Hf3SiNb2N6 [P-3m1, no. 164]
functional: DFT-PBE
density of states within about 0.4 eV of the Fermi level: 0.335 states/eV per atom

Mo3ReS6Se2 [P3m1, no. 156], [1-100], [11-20] shear strain component = +3%
functional: GFN1-xTB (tight binding)
density of states within about 0.4 eV of the Fermi level: 0.247 states/eV per atom
energy relative to the unstrained cell: 1.679 meV/atom
shear stress: 1.022 GPa

HfZr2TiSi8 [Cm, no. 8]
functional: LDA (VWN)
density of states within about 0.4 eV of the Fermi level: 0.267 states/eV per atom

Sr3Ru2S7 [C2/m, no. 12]
functional: DFT-PBEsol
density of states within about 0.4 eV of the Fermi level: 0.520 states/eV per atom

Sr3P2As4Cl4 [P3m1]
functional: r2SCAN+rVV10
remark: doubtful
density of states within about 0.4 eV of the Fermi level: 0.416 states/eV per atom

NbSi7C8 [P3m1, no. 156]
functional: DFT-PBE
density of states within about 0.4 eV of the Fermi level: 0.125 states/eV per atom

SrVP2 [Cmce]
functional: rSCAN
density of states within about 0.4 eV of the Fermi level: 0.499 states/eV per atom

WTi3Se5TeS2 [P3m1, no. 156], [1-100], [0001] shear strain component = +4.5%
functional: rVV10
density of states within about 0.4 eV of the Fermi level: 0.401 states/eV per atom

Ti6AlSiC4 [P-6m2, no. 187]
functional: DFT-r2SCAN
remark: doubtful: the average over energy may be far from the value at the Fermi level itself, and can even change the other way
density of states within about 0.4 eV of the Fermi level: 0.301 states/eV per atom

RuFe2Pd [P4/mmm]
functional: DFT-PBEsol
remark: doubtful
density of states within about 0.4 eV of the Fermi level: 1.226 states/eV per atom
largest spin moment on one atom: 3.010 μB

Li7Sn2 [Cmmm, no. 65], uniaxially strained by +1.5% along [010], zero transverse strain
functional: DFT-PBEsol
density of states within about 0.4 eV of the Fermi level: 0.169 states/eV per atom
energy relative to the unstrained cell: 0.565 meV/atom
uniaxial stress, positive in tension: 1.012 GPa

SbNb2BiO10 [Pm, no. 6]
functional: DFT-PBE
remark: doubtful
density of states within about 0.4 eV of the Fermi level: 0.254 states/eV per atom

HfNbTi2O8 [Pmmm, no. 47]
functional: DFT-PBEsol
density of states within about 0.4 eV of the Fermi level: 0.395 states/eV per atom

TiTaSi2 [Pm, no. 6], 2.5 GPa
functional: DFT-PBEsol
density of states within about 0.4 eV of the Fermi level: 0.531 states/eV per atom

TiPt3Se8 [C2/m, no. 12], under biaxial strain of +2.4% in the (100) plane
functional: DFT-r2SCAN
density of states within about 0.4 eV of the Fermi level: 0.282 states/eV per atom

TaNbC [Cm, no. 8]
functional: DFT-PBE
density of states within about 0.4 eV of the Fermi level: 0.376 states/eV per atom
energy relative to the Pm order: -0.779 meV/atom

CoCuRh4O8 [F-43m, no. 216]
functional: DFT-PBEsol
remark: doubtful
density of states within about 0.4 eV of the Fermi level: 0.436 states/eV per atom
spin polarisation near the Fermi level: -26.25 %

ReSnS2Te2 [Imm2, no. 44], +1% (100) biaxial strain, out-of-plane dimension fixed
functional: DFT-r2SCAN
density of states within about 0.4 eV of the Fermi level: 0.352 states/eV per atom
energy relative to the unstrained cell: 0.764 meV/atom
mean in-plane stress, positive in tension: 0.553 GPa

NbWO4 [P21/c, no. 14], 2 GPa
functional: DFT-PBE
density of states within about 0.4 eV of the Fermi level: 0.930 states/eV per atom

ZrTi5N6 [C2/m, no. 12]
functional: DFT-PBEsol
density of states within about 0.4 eV of the Fermi level: 0.426 states/eV per atom

Al3B3N5P [P3m1, no. 156]
functional: TPSS
density of states within about 0.4 eV of the Fermi level: 0.062 states/eV per atom

Ta2NbN3 [Pmc21]
functional: DFT-r2SCAN
density of states within about 0.4 eV of the Fermi level: 0.108 states/eV per atom

NiAs-type CrSb, initial structure: Pnma
functional: DFT-PBE
density of states within about 0.4 eV of the Fermi level: 0.574 states/eV per atom
spin polarisation near the Fermi level: 33.85 %
largest spin moment on one atom: 2.848 μB
energy relative to the P63/mmc structure: -0.28 meV/atom
experiment: ordered moment 2.8 μB (NiAs type, for Cr, neutron diffraction)

NbMo [I41/amd, no. 141]
functional: DFT (LDA)
density of states within about 0.4 eV of the Fermi level: 0.655 states/eV per atom
energy relative to the Cmmm order: 0.974 meV/atom

infinite-layer SrFeO2 [P4/mmm], no spin
functional: PBE+U
remark: doubtful: the cell isn't fully relaxed
density of states within about 0.4 eV of the Fermi level: 1.017 states/eV per atom
energy relative to the ferromagnetic start: 3479 meV per Fe atom

FePd2Pt [Fmmm, no. 69], spins antiparallel between neighbouring (001) planes
functional: DFT-PBE
density of states within about 0.4 eV of the Fermi level: 0.992 states/eV per atom
largest spin moment on one atom: 3.193 μB
energy relative to the ferromagnetic start: 18.35 meV per Fe atom

ZrMo3Te8 [Pm, no. 6]
functional: vdW-DF-cx
density of states within about 0.4 eV of the Fermi level: 0.534 states/eV per atom

HfVO4 [P21/c], +1.6% uniaxial strain along [010]
functional: DFT-PBE
remark: doubtful
density of states within about 0.4 eV of the Fermi level: 0.415 states/eV per atom

Ru11Pt [Pmm2, no. 25], uniaxially strained by +0.75% along [100]
functional: DFT-PBE
density of states within about 0.4 eV of the Fermi level: 0.913 states/eV per atom
energy relative to the unstrained cell: 1.001 meV/atom
uniaxial stress, positive in tension: 3.260 GPa

Ti3W2VN6 [Amm2], at 2 GPa
functional: DFT-PBE
density of states within about 0.4 eV of the Fermi level: 0.421 states/eV per atom

Co3PdSi8 [Pmmm]
functional: DFT-PBEsol
density of states within about 0.4 eV of the Fermi level: 0.284 states/eV per atom

Hf5Se7Te3 [P3m1], +3.38% shear strain between [11-20] and [0001]
functional: vdW-DF-cx
density of states within about 0.4 eV of the Fermi level: 0.177 states/eV per atom